Task: estimate the MACE-MPA-0 (machine-learned potential) result for P substituting for Te (site 3 of 4) in Cd5SeTe4 [Cm] (1 in 12).
Answer: energy of substitution 0.9 eV